Simulation summary

r2SCAN run on orthorhombic Mg₈AuAl₂ [Immm, No. 71], (001) surface, 7.1 Å thick layer finished: work function φ = 4.02 eV
HSE12s run on TiPt2Al, (110) film, about 8 Å thick, with Sn for the outermost Al finished: work function φ = 4.40 eV
r²SCAN+rVV10+SOC run on orthorhombic Nb₃SiN [Cmcm, No. 63], (110) surface, 12.5 Å thick layer finished: work function φ = 3.86 eV
HSE06 run on PdAu₈, film with its surfaces parallel to the (110) planes, around 12 Å thick, {100} surface in the parent cubic setting, substitutional Li on the outermost Au sites finished: work function φ = 2.82 eV
N12 run on orthorhombic Pd₄Ni₂Ge₂Si [Amm2, No. 38], (010) surface, 16.3 Å thick layer finished: work function φ = 4.28 eV
BLYP+U run on orthorhombic chromium diarsenide (CrAs₂) [Cmc2₁, No. 36], (010) surface, 5.7 Å thick layer (remark: doubtful: the cells may be in different spin or electronic states, so their differences needn't come from the stated change) finished: work function φ = 4.75 eV
HSE12s run on rhombohedral Ni₂AuIn₄ [R-3m, No. 166], (10-11) surface, 10.7 Å thick layer finished: work function φ = 3.91 eV
optPBE-vdW run on orthorhombic Y₃Ir [Pnma, No. 62], (010) surface, 9.2 Å thick layer finished: work function φ = 3.05 eV
HSE12s run on tetragonal CaNiSi₃ [I4mm, No. 107], (100) surface, 8.1 Å thick layer finished: work function φ = 4.13 eV
SOGGA run on rhombohedral Ir₂Cu₃ [R-3m, No. 166], (10-11) surface, 6.9 Å thick layer finished: work function φ = 4.91 eV
v2-sregTM run on ScAuSi [P-6m2], (11-20) surface, 6.3 Å film finished: work function φ = 4.40 eV
HSE06 run on HfTi4MoN6 [C2/m], (100) surface, 9.1 Å film finished: work function φ = 3.38 eV
PBEsol run on cubic Y₂RhPd [Fm-3m, No. 225], (110) surface, 9.7 Å thick layer finished: work function φ = 3.45 eV
PBEsol run on RuIn₃, film with its surfaces parallel to the (100) planes, thickness of about 7 Å, with substitution of the outermost In by Pb finished: work function φ = 4.15 eV
r2SCAN run on FePt4Zn [P4/mmm], (110) surface, 7.7 Å film finished: work function φ = 5.11 eV
HSE06 run on orthorhombic TiV₂Ir [Ama2, No. 40], (110) surface, 9.8 Å thick layer finished: work function φ = 4.06 eV
r2SCAN run on tetragonal HfCu₂ [I4/mmm, No. 139], (110) surface, 9.2 Å thick layer finished: work function φ = 4.38 eV
PBEsol run on La5Ir2Zn5 [C2/m], (100) surface, 11.5 Å film finished: work function φ = 2.71 eV
HSE03 run on Sr2PdAl [R3m], (11-20) surface, 17.4 Å film finished: work function φ = 2.90 eV
PBEsol run on Pt4ZnAl3 [I4/mmm], (100) surface, 4.0 Å film finished: work function φ = 4.87 eV
HSE06 run on Co2Pd2Ni [R3m], (11-20) surface, 3.9 Å film (remark: doubtful: the run may have ended in a false, metastable or unconverged electronic or spin state) finished: work function φ = 4.30 eV
r2SCAN run on Hf3Zr2N4 [C2/m], (110) surface, 9.0 Å film finished: work function φ = 3.53 eV
N12 run on TiSe2 [R-3m], sheet, 3 layers (remark: doubtful) finished: work function φ = 5.12 eV
HISS run on tetragonal Sr₂CuO₂ClI [I4mm, No. 107], (100) surface, 4.0 Å thick layer finished: work function φ = 5.55 eV